DFT results

Al₈NiTa₂Nb (Fmmm, #69) / SevenNet-0 (machine-learned potential) / ΔEf -0.37 eV per atom
Hg₂Cd₂STe₃ (R3m, #160) / DFT-LDA (remark: doubtful: it includes the strain energy of another functional's geometry) / ΔEf -0.24 eV per atom
Al₈GaInAs₈Sb₂ (C2, #5) / PET-OMAD-S (machine-learned potential) / ΔEf -0.33 eV per atom
IrCuS₂ (C2/m, #12) / r2SCAN meta-GGA / ΔEf -0.36 eV per atom
HfBaAs₂O₈ (P3̄, #147) / r2SCAN meta-GGA / ΔEf -2.45 eV per atom
Mn3FeCoGe3 (P6322) / rMS-RPBEl (remark: doubtful: it includes the strain energy of another functional's geometry) / ΔEf -0.18 eV per atom
MoNbSi (P6̄2m, #189) / HSE06 hybrid DFT (remark: doubtful: it includes the strain energy of another functional's geometry) / ΔEf -0.64 eV per atom
SnIrS₄ (C2/m, #12), free-standing 2D crystal, 1-layer-thick film / DFT-LDA (remark: doubtful: it includes the strain energy of another functional's geometry) / ΔEf -0.42 eV per atom